Calculated properties

| crystal | space group | functional | formation energy per atom [eV per atom] |
|---|---|---|---|
| neodymium rhodium germanide Nd₂Rh₃Ge₅ | #72 | r²SCAN | -0.87 |
| MgNiAl9 | P63/mmc | r²SCAN | -0.11 |
| silver copper fluoride Ag₃CuF₇ | #9 | r2SCAN+U | -1.42 |
| lutetium rhenium oxide Lu₅Re₂O₁₂ | #12 | r²SCAN | -3.15 |
| Ni₃Mn₂Cr(PO₄)₆ | #1 | r2SCAN+U | -2.03 |
| strontium silver germanide Sr₂AgGe₂ | #12 | r²SCAN | -0.58 |
| C₂₈H₂₄HgN₂O₂S₂ | #2 | r2SCAN+rVV10 | -0.08 |
| Sr-Mg-Cd compound SrMg₂Cd₄ | #139 | r²SCAN | -0.26 |
| barium copper hafnium selenide BaCu₂HfSe₄ | #23 | r2SCAN+rVV10 | -1.14 |
| lanthanum zirconium fluoride LaZrF₇ | #4 | r²SCAN | -4.22 |
| sodium manganese titanium selenide Na₂MnTi₂Se₆ | #12 | r²SCAN | -1.26 |
| Ag3Au2Bi2 | C2/m | r²SCAN | 0.06 |
| Sc-Mg-Pt compound ScMgPt₂ | #123 | r²SCAN | -1.14 |
| manganese iridium silicide MnIrSi | #62 | r²SCAN | -0.71 |
| Zr-Ni compound Zr₇Ni₃ | #186 | r²SCAN | -0.26 |
| Sr-Ca-Zn compound Sr₂CaZn₂ | #127 | r²SCAN | -0.15 |
| barium strontium zinc germanide BaSrZn₂Ge₂ | #164 | r²SCAN | -0.61 |
| sodium strontium yttrium hydride NaSrYH₆ | #143 | r²SCAN | -0.60 |
| IO₃ | #2 | r2SCAN+rVV10 | -0.15 |
| Mg-Zn-Al compound Mg₆Zn₅Al | #65 | r²SCAN | -0.04 |
| La-Co-Sn compound LaCoSn₂ | #62 | r²SCAN | -0.49 |
| europium gold silicide EuAu₂Si₂ | #139 | r²SCAN | -0.58 |
| rhodium vanadium telluride RhVTe₄ | #10 | r2SCAN+rVV10 | -0.40 |
| rubidium praseodymium erbium sulfide Rb₃PrEr₂S₆ | #12 | r2SCAN+rVV10 | -2.15 |
| lanthanum iridium palladium antimonide La₂Ir₃PdSb₄ | #115 | r²SCAN | -0.82 |
| barium iron indium oxide BaFe₄InO₇ | #4 | r2SCAN+U | -1.83 |
| Nb-Au-Zn compound Nb₂AuZn | #11 | r²SCAN | -0.10 |
| K3Ac3NpS8 | R-3m | r2SCAN+rVV10 | -2.10 |
| Rb10Te4S | I4/m | r2SCAN+rVV10 | -1.19 |
| Mg-Hf compound Mg₃Hf₂ | #166 | r²SCAN | 0.03 |
| La-Pd-Ga compound La₄Pd₁₂Ga | #229 | r²SCAN | -0.87 |
| La₄O₄(PO₄)Cl | #31 | r²SCAN | -3.48 |